Simulation summary

| formula | system | theory | remark | result |
|---|---|---|---|---|
| methylated amorphous SiO2 with 2.8 × 10¹⁴ Si-CH3/cm² and 1.4 × 10¹⁴ OH/cm² (SiOCH model) | reaction O-H* + AlHMe2 → O-AlMe2* + H2 (AlHMe2 = hydridodimethylaluminium) at a full inhibitor layer of (dimethylamino)trimethylsilane (bound by SiMe3(NMe2) + H* → SiC3H9* + C2H7N; 0.7 per nm²), in-plane cell area 1.45 nm² | r2SCAN+rVV10 | one patch of a glass that a learned potential made; the slab may have a lower form | Bader partial charge on the reacting O atom in the transition-state structure -1.54 e; Bader partial charge on the reacting Al atom in the transition-state structure 2.40 e |
| amorphous HfO2 film surface with an areal OH density of 6.7/nm² | reaction O-[C2H6ClSi]* + HfCl4 → O-HfCl3* + [C2H6ClSi]Cl at a full inhibitor layer of dichlorodimethylsilane (bound by SiMe2Cl2 + H* → SiC2H6Cl* + HCl; 3.3 per nm²), in-plane cell area 1.19 nm² | rev-vdW-DF2//r2SCAN+rVV10 | not checked against measurements; from a constrained structure, not a true saddle; one patch of a glass that a learned potential made | E_TS − E(separated reactants) 1.73 eV; barrier height measured from the adsorbed state 2.29 eV |
| bare Ru(0001) | bis(cyclopentadienyl)nickel adsorbed on a full inhibitor layer of (dimethylamino)trimethylsilane (bound by SiMe3(NMe2) → SiC5H14N* + ½ H2; 1.9 per nm²), 1.57 nm² cell | r2SCAN+rVV10 | - | shortest C–H distance between the molecule and an inhibitor (C in the molecule, H in the inhibitor) 2.78 Å; Δz of the precursor's Ni from the undisturbed layer's top heavy atom, positive above it 2.5 Å; net Bader charge of the adsorbed molecule 0.00 e |
| Si(100)-(2×1), with one OH and one H on each dimer, and every OH on the same side of the row | bis(cyclopentadienyl)ruthenium adsorbed, 1.18 nm² cell | transition-state theory on ωB97M-V//r2SCAN+rVV10 | not checked against measurements | Arrhenius activation energy of molecular desorption at 250 °C 0.79 eV; log10 of the first-order rate constant for molecular desorption in s⁻¹ at 150 °C 7.2; log10 of the first-order rate constant for molecular desorption in s⁻¹ at 250 °C 9.0; log10 of the first-order rate constant for molecular desorption in s⁻¹ at 350 °C 10.2; log10 of the first-order rate constant for molecular desorption in s⁻¹ at 450 °C 11.1 |
| clean tungsten (110) surface | HfI4 adsorbed on a full inhibitor layer of aniline (bound by aniline → C6H6N* + ½ H2; 2.7 per nm²), less one molecule per cell,, surface cell area 1.48 nm², p = 10 Pa | transition-state theory on r2SCAN+rVV10 | not checked against measurements; with estimated vibrations | log₁₀ of the equilibrium fractional surface coverage of the undissociated molecule at 250 °C, reactions excluded 0.0 |
| pristine TiN(100) | reaction C6H18NSi2* → CH3* + C5H15NSi2* at a full inhibitor layer of hexamethyldisilazane (bound by SiMe3(NHSiMe3) → Si2C6H18N* + ½ H2; 1.7 per nm²), in-plane cell area 1.78 nm² | transition-state theory on rev-vdW-DF2//r2SCAN+rVV10 | r2SCAN+rVV10 missed its lab check on layers' densities and losses; an unconfirmed saddle; faster ways of decomposing weren't searched; the product can fall back, so it assumes a further step that takes 1 s; the products may lie far above their lowest places; the saddle may be that of another motion; with estimated vibrations | log10 of the site-normalised net rate (s⁻¹) at 150 °C, parallel reactions not considered -10.7; log10 of the site-normalised net rate (s⁻¹) at 250 °C, parallel reactions not considered -8.7; log10 of the site-normalised net rate (s⁻¹) at 350 °C, parallel reactions not considered -7.3; log10 of the site-normalised net rate (s⁻¹) at 450 °C, parallel reactions not considered -6.3 |
| Mo(110) with a (2×1) overlayer of 0.5 ML O in threefold hollow sites | bis(cyclopentadienyl)ruthenium adsorbed, in-plane cell area 1.12 nm² | RPBE//r2SCAN+rVV10 | not checked against measurements | molecular adsorption energy (negative if bound) 0.37 eV |
| clean copper (111) surface | triisobutylaluminium adsorbed on a full inhibitor layer of aniline (bound by aniline → C6H6N* + ½ H2; 5.4 per nm²), surface cell area 1.48 nm², p = 10 Pa | transition-state theory on optB88-vdW//r2SCAN+rVV10 | not checked against measurements; with estimated vibrations | log₁₀ of the equilibrium fractional surface coverage of the undissociated molecule at 250 °C, reactions excluded -7.2 |
| amorphous Si3N4 with 4.3 NH2 and 4.3 NH per nm² | (cyclopentadienyl)tris(dimethylamido)hafnium adsorbed on a full inhibitor layer of octylphosphonic acid (bound by OctPO3H2 + NH2* → PC8H18O3* + NH3; 4.3 per nm²), 1.16 nm² cell, gas at 10 Pa | transition-state theory on optB88-vdW//r2SCAN+rVV10 | not checked against measurements; one patch of a glass that a learned potential made; the slab has a lower form; with estimated vibrations | log₁₀ of the equilibrium fractional surface coverage of the undissociated molecule at 250 °C, reactions excluded -7.6 |
| amorphous MoO3 with 4.1 OH per nm² (a model of molybdenum's native oxide) | reaction O-H* + Ru(PhEt)(Et-chd) → O-Ru(Et-chd)(PhEt·H)* (Ru(PhEt)(Et-chd) = (1-ethyl-1,4-cyclohexadiene)(ethylbenzene)ruthenium), 1.46 nm² cell | HSE06-D3(BJ)//r2SCAN+rVV10 | not checked against measurements; one patch of a glass that a learned potential made | energy change of reaction from isolated reactants to adsorbed products -1.40 eV |
| clean cobalt (0001) surface | reaction [C4H9S]* + MoCl5 → Cl* + [C4H9S]MoCl4 at a full inhibitor layer of butanethiol (bound by BuSH → C4H9S* + ½ H2; 6.1 per nm²), surface cell area 1.47 nm², p = 10 Pa | transition-state theory on r2SCAN+rVV10 | not checked against measurements; a higher saddle may lie on the way; an inhibitor lifts off the surface, over an unknown barrier; from a constrained structure, not a true saddle; includes a rearrangement of the surface; the adsorbed precursor is ionized, so this holds only at about one per cell; the separated products may be too high; the top may be a constrained point on the way into the layer; with estimated vibrations | log10 of the site-normalised net rate (s⁻¹) at 250 °C, parallel reactions not considered -10.8; log10 of the site-normalised net rate (s⁻¹) at 400 °C, parallel reactions not considered -8.6; log10 of the site-normalised net rate (s⁻¹) at 550 °C, parallel reactions not considered -7.2 |
| Si0.5Ge0.5(100) with OH on the Si end and H on the Ge end of each dimer, placed on alternate sides of the row | inhibitor layer of aniline (bound by aniline → C6H6N* + H*, opening a bond of the surface), in-plane cell area 1.22 nm² | rev-vdW-DF2//r2SCAN+rVV10 | r2SCAN+rVV10 missed its lab check on layers' densities and losses; this layer may not form | saturated surface coverage, with filling stopped when sites run out or the energy gain per further molecule is more than 0.6 eV below that of the first 3.3 molecules per nm² |